Simulation summary

According to r²SCAN, LaYPd [P21/c] has an elastic constant (C46) of -0.2 GPa.